Simulation summary

r2SCAN gives an extra Ru atom in amorphous W64B20N16 (relaxed from the largest voids, mean over sites) (remark: a learned potential made the glass) an electrons lost by Ru at the lowest-barrier hop's transition state (Bader analysis) of -0.32 e, a Ru Bader volume in the transition state for the lowest-barrier migration hop of 15.4 Å3, a magnetic moment of Ru at the saddle point of the lowest-barrier hop of 0.0 Bohr magnetons and a closest-atom distance from Ru at the transition state of the lowest-barrier diffusion hop of 2.03 Å. HSE06 on r²SCAN geometries predicts that a Ga atom (with a share of the trapped electrons; neighbours O at 1.90, 1.94, 2.07 and 2.34 Å; nearest metal Ga at 2.46 Å; 1.66 Å from the defect) at an O vacancy (charge 0; the missing O was bonded to 3 Ga; nearest metals Ga at 1.1 Å, Ga at 1.7 Å, Ga at 2.6 Å, Ga at 3.1 Å and Ga at 3.5 Å) in amorphous Ga2O3 (remark: such values missed their lab check; a learned potential made the glass) has a ⁷¹Ga quadrupole coupling C_Q (eQV_zz/h) of -26.7 MHz and an EFG asymmetry parameter η of 0.55. HSE06 gives a vacancy of La in hexagonal La2O3 (space group P-3m1) (net spin 1 μB at charge 0 and 0 μB at charge -1, in a metastable form at charge -1) (remark: the same atoms are lower as another defect; such energies were too low in their lab check) a vertical PL energy, conduction band electron captured by the defect at q = 0 of 2.55 eV. optB88-vdW//rev-vdW-DF2 predicts that cyclo[CH2CH2CH2CH2CH2CH]_ads → cyclo[CH2CH2CH2CH2CHCH]_ads + H_ads at the iridium (211) surface (remark: not checked against measurements) has a ΔE of reaction with adsorbates at infinite separation of -0.65 eV. B3LYP-D4/C-PCM gives the intermediate in the aqueous cleavage of the Si-C bond of Si(OH)3-CH2SiH3 (a cluster model of SiC or SiCO) by HF2⁻ (6 further explicit waters, etchant at 1 mol/L, associative path; at this point: adduct) a length of the Si–C bond to the leaving group of 1.879 Å, a silicon–fluorine distance in the new bond of 1.780 Å and an entering group–reaction centre–leaving group bond angle of 91 °. r²SCAN-D4//PBE0-D3(BJ) predicts that the gas-phase reaction SiH3Me + HF → SiH2MeF + H2 (remark: not checked against measurements; the barrier from the reactants' complex may be much higher) has a Δ‡H (one step, 298 K, from separated reactants) of 103.4 kJ mol⁻¹. PBEsol + a Boltzmann size-effect model gives Co2ZrSi2 (space group I4/mmm, No. 139) (averaged over orientations, single crystal with fully diffuse surfaces) (remark: not checked against measurements; its bulk resistivity comes from a calculation that missed its lab check) a line resistivity at 295 K (5 nm CD, aspect ratio 1) of 41.2 μΩ cm, a line resistivity at 295 K (10 nm CD, aspect ratio 1) of 27.4 μΩ cm, a line resistivity at 295 K (20 nm CD, aspect ratio 1) of 20.4 μΩ cm and a line resistivity at 295 K (50 nm CD, aspect ratio 1) of 16.2 μΩ cm. DD-r²SCAN predicts that a silicon–nitrogen divacancy in β-trisilicon tetranitride (on the N site with 3 Si neighbours at a mean 1.73 Å, net spin 1 μB at charge 0 and 0 μB at charge -1, in a metastable form at charge -1) has an offset ΔQ of the potential energy curve minima for charge states 0 and -1 of 1.36 amu^½ Å and a largest shift in atomic position between the relaxed 0 and -1 charge states of 0.15 Å. r²SCAN-D4//rev-vdW-DF2 gives solid Co(C7H10N2)2(C8H5F3NO)2 (C7H10N2 has SMILES CN(C)c1ccncc1, C8H5F3NO has SMILES [O-]C(=Cc1ccccn1)C(F)(F)F) (molecular crystal, space group P-1, 1 formula unit per primitive cell) (remark: the same calculation in rev-vdW-DF2 missed its lab check on differences between like compounds; a free molecule has an imaginary mode) a ΔE_sub (static, no vibrations) of 218.4 kJ mol⁻¹, a molar sublimation enthalpy Δ_subH_m(298 K) of 213.4 kJ mol⁻¹ and a D4 term of the sublimation energy excluding zero-point and thermal effects of 127.2 kJ mol⁻¹. ωB97M-V//ωB97X-D3(BJ) predicts that gaseous Fe(allyl) (name: (allyl)iron) (remark: not checked against measurements; a ground state's spin is unsure; spin-contaminated) has an ionization energy (adiabatic) of 6.37 eV. rev-vdW-DF2//r²SCAN+rVV10 predicts that the reaction SiCl2(g) → SiCl2* (addition to dangling bonds; the Si atom bridges the two sites) at two bonded surface atoms (bare Ge and bare Ge) on otherwise H-saturated Ge(110) (1.36 nm² cell) (remark: not checked against measurements) has a reaction energy with the separated reactants as the zero of energy, to the product of -1.24 eV. optB88-vdW//rev-vdW-DF2 gives surface decomposition of SiHCl* to SiCl* + H* on the Si termination of NiSi2(111) (remark: the same calculation in rev-vdW-DF2 missed its lab check) an Ea from the adsorbed reactant of 0.46 eV. RPBE + a Boltzmann size-effect model predicts that α′-Ag3In (space group Pm-3m) (averaged over orientations, single crystal with fully diffuse surfaces) (remark: not checked against measurements; its bulk resistivity comes from a calculation that missed its lab check) has a film resistivity ρ at t = 5 nm, T = 295 K of 15.9 μΩ cm, a film resistivity ρ at t = 10 nm, T = 295 K of 11.6 μΩ cm, a film resistivity ρ at t = 20 nm, T = 295 K of 9.18 μΩ cm and a film resistivity ρ at t = 50 nm, T = 295 K of 7.73 μΩ cm. HSE06 at r²SCAN's lattice gives the complex formed by C at an interstitial site and C at an interstitial site in elemental silicon (Si) (charge -1, C2h symmetry) a mean distance from C to 3 Si neighbours (for the defect's C with the shorter distance to its nearest Si, 64-site cell, one k-point) of 1.784 Å and a mean distance from C to 3 Si neighbours (for the defect's C with the longer distance to its nearest Si, 64-site cell, one k-point) of 1.809 Å. HSE06 on r²SCAN geometries predicts that an O atom (neighbours Zn at 2.01 Å (which has 4 O), In at 2.09 Å (3 O), In at 2.19 Å (5 O), In at 2.40 Å (6 O); 4.26 Å from the defect) at an O vacancy (charge +1; the missing O was bonded to 1 In and 3 Zn; nearest metals Zn at 1.9 Å, Zn at 2.4 Å, In at 2.4 Å, Zn at 2.5 Å and In at 3.3 Å) in amorphous InZnO_x (In/Zn = 2/1) (remark: a learned potential made the glass; this form is never the stable one in HSE06) has a l = 0 component of the spin population in the atom's PAW augmentation sphere of 0.005 electrons and a np↑ − np↓ within the atomic PAW sphere of 0.060 electrons. transition-state theory on rev-vdW-DF2//r²SCAN+rVV10 gives the reaction C4H10N* + H2O → BuNH2 + OH* at a full inhibitor layer of butylamine (bound by BuNH2 → C4H10N* + ½ H2; 2.5 per nm²) on Ru(0001) (clean surface) (1.57 nm² cell, gas at 10 Pa) (remark: r2SCAN+rVV10 missed its lab check on layers' densities and losses; a higher saddle may lie on the way; the loss may only thin the layer) a log10 of the net rate per site in s⁻¹ at 150 °C, for this reaction in the absence of competing ones of -2.0, a log10 of the net rate per site in s⁻¹ at 250 °C, for this reaction in the absence of competing ones of -1.5, a log10 of the net rate per site in s⁻¹ at 350 °C, for this reaction in the absence of competing ones of -1.1 and a log10 of the net rate per site in s⁻¹ at 450 °C, for this reaction in the absence of competing ones of -0.8. HSE06 on r²SCAN geometries gives an In atom (bonded to 6 O at 2.11 to 2.35 Å) in amorphous mixed oxide of indium, gallium and zinc in the atomic proportions 2:1:2 (defect-free, quenched sample 4) (remark: such values missed their lab check, which had only other elements; a learned potential made the glass; the sign means little, as η is near 1) a C_Q(¹¹⁵In) of 80 MHz. PBEsol predicts that the band of the symmetric N-H stretch of weakly hydrogen-bonded NH2 bonded to Al (6 modes per cell) on AlN(10-10) with NH2 and H coadsorbed one per site on all first-layer Al and N atoms respectively (0.9 nm² cell) (remark: not checked against measurements) has an absolute IR intensity A per cell (E-field perpendicular to the surface) of 0.9 km/mol. LDA gives nonpolar layered hexagonal GaN with its layers held flat and magnesium substituting for 8.33% of the cations and oxygen for 8.33% of the anions (stress-free, one quasi-random Ga44Mg4N44O4 cell) (remark: the same calculation in HSE06 missed its lab check) a calculated band gap (counting any defect levels) of 1.68 eV. r²SCAN+rVV10 predicts that tetrakis(dimethylamido)molybdenum adsorbed on a full inhibitor layer of acetic acid (bound by AcOH → C2H3O* + O* + ½ H2; 3.9 per nm²) on Mo(110) (clean surface) (1.54 nm² cell) (remark: the adsorbed precursor is ionized, so this holds only at about one per cell) has a nearest-neighbor distance from the molecule's H to inhibitor O of 2.21 Å, a height of the precursor's Mo relative to the undisturbed layer's topmost non-H atom of 2.8 Å and a net molecular charge in the adsorbed state (Bader partitioning) of 0.47 e. RPBE ΔSCF on r²SCAN+rVV10 geometries gives a surface Al atom (bonded to 6 Ni and 3 Al, and to Cl of the adsorbate; 0.1 Å above the adsorbate-free surface's top heavy atom) beside intact adsorbed MoOCl4 on clean NiAl(110) surface (coverage 1.08 per nm²) (remark: its lab check passed, but had no case like this; may be in another magnetic state; at best metastable, as a reacted form is lower) an Al 2p3/2 chemical shift referenced to the substrate's own Al 2p3/2 line of 0.39 eV. r²SCAN+rVV10//rev-vdW-DF2 predicts that decomposition of adsorbed Ni(CO)2 to adsorbed Ni(CO) and adsorbed CO on Ni/Si-terminated NiSi(111) (remark: this method puts whole depositions too far uphill) has a ΔE of reaction with adsorbates at infinite separation of -0.36 eV. optB88-vdW//r²SCAN+rVV10 predicts that tetrakis(dimethylamido)hafnium adsorbed on a full inhibitor layer of acetic acid (bound by AcOH + OH* → C2H3O2* + H2O; 3.4 per nm²) on amorphous SiO2 with 4.1 OH per nm² (1.45 nm² cell) (remark: not checked against measurements; one patch of a glass that a learned potential made; the slab has a lower form) has an adsorption energy of the intact molecule, negative when bound of -1.27 eV. HSE06 on r²SCAN geometries gives an O atom (neighbours Ga at 1.90 Å (which has 4 O), Zn at 2.04 Å (3 O), In at 2.17 Å (6 O), In at 2.49 Å (6 O); 3.14 Å from the defect) at an O vacancy (charge +1; the missing O was bonded to 1 In, 1 Ga and 2 Zn; nearest metals Zn at 2.1 Å, Zn at 2.1 Å, In at 2.5 Å, Ga at 2.9 Å and Ga at 3.2 Å) in amorphous mixed oxide of indium, gallium and zinc in the atomic proportions 3:1:2 (remark: not checked against measurements; a learned potential made the glass; it may ionize in a larger cell; this form is never the stable one in HSE06) an A_iso(¹⁷O) of -67.0 MHz, a principal ¹⁷O hyperfine coupling constant of smallest magnitude of -61.1 MHz, an intermediate-magnitude principal component of the oxygen-17 hyperfine interaction of -61.5 MHz and a ¹⁷O hyperfine principal value (largest in magnitude) of -78.5 MHz.